a single Cu adatom on two layers of pseudomorphic Co on Cu(111) was studied in r2SCAN+rVV10 (remark: not checked against measurements; the added element's arrangement is assumed), where its hopping diffusion barrier E_hop along the lowest-barrier direction equals 0.074 eV.